compound; case; theory; Si-O distance at the transition state (a bond that the reaction forms) [Å]; O-H distance at the transition state (a bond that the reaction forms) [Å]; O-H distance at the transition state (a bond that the reaction breaks) [Å]; Si-O distance at the transition state (a bond that the reaction breaks) [Å]; lower bound on the transition state's imaginary frequency [cm-1]
hydroxylated α-cristobalite SiO2(101) (4.9 OH/nm², single silanols); "etch step (*O)3SiF + H2O(g) → (*O)2SiF(OH) + *OH (H2O breaking the Si-O back bond; biaxially strained by +2%), cell area 1.70 nm²"; r2SCAN+rVV10; 1.79; 1.28; 1.15; 1.85; 902